DFT results

Calculations on a Pb atom occupying a Mg lattice site in periclase (MgO) (Δμ_i = 0 for all elements, relative to the elemental phases) with r2SCAN with HSE06 band edges (remark: not checked against measurements) yield a formation energy with the Fermi level at midgap of 7.52 eV and a stable charge state q at midgap E_F of 0.00 e. Calculations on a Cr atom occupying a Hf lattice site in monoclinic HfO₂ in P2₁/c, #14 (spin-3/2 center with charge -1 and roughly C1 symmetry) with DD-PBE0 on HSE06 geometries yield a sum of Cr atomic spin populations of 2.88 electrons, a sum of Hf atomic spin populations of 0.02 electrons and a sum of O atomic spin populations of 0.10 electrons. With DFT (r2SCAN), we obtain for an O atom (bonded to 2 In, 1 Ga and 1 Zn; to 2 In and 1 Ga without the defect; 2.41 Å from the defect) at an O vacancy holding one H (charge -1; as H on metal; the missing O was bonded to 2 In, 1 Ga and 1 Zn; nearest metals Ga at 1.9 Å, Zn at 1.9 Å, In at 2.1 Å, In at 2.3 Å and In at 3.7 Å) in amorphous multicomponent oxide with In, Ga and Zn cations in a mole ratio of 3:1:2 (remark: not checked against measurements; a learned potential made the glass; metals trap two of the electrons, and in HSE06 such forms are almost never as stable as charge +1; without the cell's charged background, about 0.2 eV higher per unit of positive charge; with the core hole its sign may differ) a ΔE_B(O 1s, initial state) with respect to the pristine-film O average of -0.21 eV and an initial-state ΔBE(O 1s) vs. the same atom without the defect of -0.03 eV. Calculations on an ordered monolayer of the thiol C18H38S (R-SH → RS* + ½ H2, R = octadecyl) on (110) face of bare molybdenum (surface density 4.09 molecules per nm², 2 in each cell) with rev-vdW-DF2 (remark: this kind of calculation missed its lab check; such tilts were far too large) yield a tail tilt ⟨θ⟩ from the surface normal of 44 deg. Calculations on the reaction CH2CCHC* → CHCCHC* + H* on Al/Ir-terminated IrAl(110) with rev-vdW-DF2 yield a d(C–H) at the transition state for the bond being cleaved of 1.49 Å, a transition-state imaginary-mode wavenumber with immobile slab atoms, sign dropped of 817 cm⁻¹, a total net Bader charge of the adsorbed species in the TS geometry of -1.22 e and a ZPE difference between transition state and initial state of -0.17 eV. Calculations on t-phase ZrO₂ (space group P42/nmc) with 12.5 cation% La and 12.5 cation% Ta (σ = 0, single SQS configuration, Zr₂₄La₄Ta₄O₆₄) with r2SCAN+rVV10 (remark: the tetragonal cell is distorted, and is tetragonal only on average) yield an average Born effective charge of La of 4.30 e, an average Born effective charge of Zr of 5.45 e, an average Born effective charge of Ta of 6.06 e and an average Born effective charge of O of -2.69 e. With ωB97M-V//ωB97X-D3(BJ), we obtain for the gas-phase dissociation SnH3(iPr)⁺ (in loosely held pieces) → SnH3⁺ + iPr (remark: not checked against measurements) a dissociation energy D_0 of 1.78 eV. With optB88-vdW//PBE0-D3(BJ), we obtain for the gas-phase reaction Ru(cymene)(tmm) → Ru(tmm) + cymene (cymene: p-cymene, tmm: trimethylenemethane) (remark: not checked against measurements) a 298 K enthalpy of reaction of 297.6 kJ/mol. With PBEsol on r2SCAN geometries, we obtain for W on Ta's site in Ta2AlC in P63/mmc (remark: not checked against measurements) a W impurity formation energy, referenced to bulk W and bulk Ta of 1.03 eV. Calculations on (benzene)(1,3-cyclohexadiene)ruthenium adsorbed on Si(100)-(2×1), with one OH and one H on each dimer, and every OH on the same side of the row (associative (non-dissociative) adsorption at 0.85 nm⁻²) with r2SCAN+rVV10 yield a shortest nonbonded Ru···H distance between adsorbate Ru and surface H of 2.71 Å, a largest Δd(Ru-C) on adsorption of 0.050 Å and a maximum adsorption-induced C–C bond length change of 0.012 Å. Calculations on Ta single atom + 21.8° 5/7 tilt GB (N-N bonds) in free-standing h-BN monolayer (at the saddle point for penetration through the sheet) with r2SCAN+rVV10 yield an energy required to deform the sheet of 1.82 eV. With transition-state theory on ωB97M-V//r2SCAN+rVV10, we obtain for the reaction O-H* + Mo(NMe2)4 → O-Mo(NMe2)3* + HNMe2 (Mo(NMe2)4 = tetrakis(dimethylamido)molybdenum) on a-SiO₂ with a surface OH coverage of 4.1 per nm² (at a gas pressure of 10 Pa, in a 1.45 nm² simulation cell) (remark: r2SCAN+rVV10 missed its lab check on sticking probabilities; an upper limit; no saddle was found; one patch of a glass that a learned potential made; the slab has a lower form) a base-10 logarithm of the reactive sticking coefficient, 250 °C of 0.0. Calculations on a Zn atom (bonded to 4 O; 3.77 Å from the defect) at interstitial H (charge -1; as H on metal; nearest metals Zn at 1.7 Å, In at 1.9 Å, Zn at 3.2 Å, Ga at 3.3 Å and Ga at 3.3 Å) in amorphous multicomponent oxide with In, Ga and Zn cations in a mole ratio of 1:1:2 with DFT (r2SCAN) (remark: such values missed their lab check; a learned potential made the glass; usually not the lowest form at this charge) yield a ⁶⁷Zn quadrupole coupling constant (C_Q) of -23.6 MHz and a quadrupolar asymmetry of 0.64. With CCSD(T) with measured sublimation enthalpies and rev-vdW-DF2's formation energy of the solid, we obtain for the reaction 3 IrCp(CO)2(g) + 10 SiH2I2(g) → Ir3Si5(s) + 3 CpH(g) + 5 SiI4(g) + 6 CO(g) + 17/2 H2(g) a reaction enthalpy ΔH at T = 298 K of -3.22 eV. Calculations on a Cl atom (bonded to Si and Co of the surface; one of 2 alike) of reacted SOCl2 (split into OS (on Co and Si) and 2 × Cl (on Co and Si)) on pristine CoSi₂(111) terminated by a complete Si–Co–Si triple layer (coverage 0.91 × 10¹⁴ cm⁻²) with r2SCAN ΔSCF on r2SCAN+rVV10 geometries (remark: its lab check passed, but had no case like this; other products may be lower) yield a Cl 2p3/2 core-electron binding energy (CEBE) from E_F on a scale anchored to one measured line of 198.75 eV. With r2SCAN+rVV10, we obtain for the reaction Mo(cht)(CO)3 → Mo(cht)(CO)2* + CO* (Mo(cht)(CO)3 = tricarbonyl(cycloheptatriene)molybdenum) at a full inhibitor layer of butanethiol (bound by BuSH → C4H9S* + ½ H2; 5.6 per nm²), less one molecule per cell, on bare TiN(100) (1.78 nm² cell) (remark: not checked against measurements; from a constrained structure, not a true saddle; the reference layer relaxed to a lower form) an energy of the transition state with respect to the separated reactants of 3.58 eV, a transition-state energy relative to the adsorbed state of 4.16 eV and a shift of the transition-state energy by the inhibitor, inhibited less uninhibited surface, each at its best site of 4.64 eV.